Calculated properties

Formula	Space group	Theory	First-step mass loss due to Mg release [%]
Mg$_8$Pt$_2$Sn	C2/m, no. 12	r²SCAN	13.8